DFT results

crystal, symmetry, case, theory, remark, result
Ba2SrCaO4, "P2/m, #10", "[100], [010] shear strain component = +1.8%", MACE-MPA-0+D3(BJ) (machine-learned potential), -, strain energy 0.856 meV per atom; stress in shear 0.836 GPa
β1-Cu3Al, "Fm-3m, #225", -1% [001] uniaxial strain, mBEEF, "doubtful: the k-mesh, or the interpolation on it, may be too coarse", strain energy 0.127 meV per atom; uniaxial tensile stress (negative in compression) 0.003 GPa
K2YO6I, Fm-3m, "+3% biaxial strain in the (001) plane, other dimensions held", r2SCAN, -, strain energy 22.85 meV per atom; average in-plane stress (tensile positive) 7.986 GPa
gamma-Si3N4, Fd-3m, "+4.5% uniaxial strain along [111], other dimensions held", GFN1-xTB (tight binding), -, strain energy 27.61 meV per atom; uniaxial tensile stress (negative in compression) 21.00 GPa
rock-salt ZrN, -, "[001], [110] shear strain component = +6.75%", rVV10, doubtful, strain energy 18.41 meV per atom
akimotoite (MgSiO3), R-3, +1.5% uniaxial strain along [1-100], PET-MAD-S 1.6 (machine-learned potential), -, strain energy 2.303 meV per atom; uniaxial tensile stress (negative in compression) 5.578 GPa
L12 TiPd3, -, "under biaxial strain of +1.5% in the (111) plane, other dimensions fixed", MEAM (force field), -, strain energy 8.146 meV per atom; average in-plane stress (tensile positive) 5.577 GPa
SnGe5S2Te4, Cm, +1% uniaxial strain along [100], PBEsol, -, strain energy 0.522 meV per atom; uniaxial tensile stress (negative in compression) 0.660 GPa
SrLa2SnO6, "R-3, #148", -3% [11-20] uniaxial strain, r2SCAN+SOC, -, strain energy 6.437 meV per atom; uniaxial tensile stress (negative in compression) -4.263 GPa
wurtzite MgTe, -, "[11-20], [1-100] shear strain component = +4.5%", PBEsol, -, strain energy 2.288 meV per atom; stress in shear 0.489 GPa
SrMoF6, "I4/m, #87", "+2% [110] uniaxial strain, lateral dimensions fixed", MACE-MPA-0 (machine-learned potential), doubtful, strain energy 2.998 meV per atom; uniaxial tensile stress (negative in compression) 2.080 GPa
delafossite AgAlO2, "R-3m, #166", "[0001], [11-20] shear strain component = +1.5%", PET-OMat-S+D3(BJ) (machine-learned potential), -, strain energy 0.133 meV per atom; stress in shear 0.281 GPa
Ga3AlPAs3, Amm2, -0.75% biaxial strain in the (001) plane, PBEsol+D3(BJ), -, strain energy 0.956 meV per atom; average in-plane stress (tensile positive) -0.917 GPa
delafossite AgInO2, "R-3m, #166", +1.2% [1-100] uniaxial strain, LDA, -, strain energy 0.838 meV per atom; uniaxial tensile stress (negative in compression) 1.570 GPa
GeO2, "Pna2_1, #33", -1% [100] uniaxial strain, r2SCAN+rVV10, -, strain energy 0.196 meV per atom; uniaxial tensile stress (negative in compression) -0.427 GPa
CaMg2Ag2, "I4/mmm, #139", (100) plane strained biaxially by -1%, PET-OMat-S (machine-learned potential), -, strain energy 0.405 meV per atom; average in-plane stress (tensile positive) -0.288 GPa
InBiO4, Cmmm, +1.5% biaxial strain in the (001) plane, vdW-DF3-opt1, -, strain energy 3.629 meV per atom; average in-plane stress (tensile positive) 2.984 GPa
Pb4STe3, "C2/m, #12", -0.75% [010] uniaxial strain, r2SCAN, -, strain energy 0.298 meV per atom; uniaxial tensile stress (negative in compression) -0.390 GPa
Ba2LaNbO6, "C2/m, #12", +2% [010] uniaxial strain, vdW-DF-C09, -, strain energy 2.822 meV per atom; uniaxial tensile stress (negative in compression) 2.786 GPa
Ge4SSeTe2, "R3m, #160", (0001) plane strained biaxially by -0.5%, PBEsol, -, strain energy 0.401 meV per atom; average in-plane stress (tensile positive) -0.563 GPa
TiPd7, "Fm-3m, #225", (001) plane strained biaxially by -1.5%, PET-OMat-S (machine-learned potential), -, strain energy 3.382 meV per atom; average in-plane stress (tensile positive) -2.506 GPa
HgZn3Se2Te2, "R3m, #160", +1% [1-100] uniaxial strain, r2SCAN+D3(BJ), -, strain energy 0.489 meV per atom; uniaxial tensile stress (negative in compression) 0.591 GPa
InAl2PAs2, "P3m1, #156", -1% [0001] uniaxial strain, GFN1-xTB (tight binding), -, strain energy 0.662 meV per atom; uniaxial tensile stress (negative in compression) -0.878 GPa
rhombohedral graphite (C), -, (0001) plane strained biaxially by -1.2%, LDA, -, strain energy 10.54 meV per atom; average in-plane stress (tensile positive) -16.70 GPa
BeMg3SeTeS2, Cm, +0.8% uniaxial strain along [010], r2SCAN, -, strain energy 0.290 meV per atom; uniaxial tensile stress (negative in compression) 0.485 GPa
MgCd3O4, P-43m, -1.5% uniaxial strain along [110], PBEsol, -, strain energy 0.668 meV per atom; uniaxial tensile stress (negative in compression) -0.960 GPa
CsK3AuCl3, "Pm-3m, #221", (111) plane strained biaxially by -3%, LDA, -, strain energy 4.014 meV per atom; average in-plane stress (tensile positive) -0.631 GPa
zinc-blende BeTe, -, "[110], [001] shear strain component = +1.12%", GFN1-xTB (tight binding), -, strain energy 0.621 meV per atom; stress in shear 0.839 GPa
Bi2OS2, "P4/nmm, #129", (110) plane strained biaxially by -3%, MACE-MPA-0+D3(BJ) (machine-learned potential), -, strain energy 21.43 meV per atom; average in-plane stress (tensile positive) -5.660 GPa
CdCN2, "R-3m, #166", "under biaxial strain of +1% in the (0001) plane, other dimensions fixed", PBEsol, -, strain energy 1.431 meV per atom; average in-plane stress (tensile positive) 1.722 GPa
In2Al2NP3, "Pmm2, #25", "+3% [010] uniaxial strain, lateral dimensions fixed", PBEsol, -, strain energy 8.677 meV per atom; uniaxial tensile stress (negative in compression) 4.653 GPa
ZnAl2SnO6, "P-3m1, #164", (0001) plane strained biaxially by +0.8%, vdW-DF2, -, strain energy 1.414 meV per atom; average in-plane stress (tensile positive) 2.364 GPa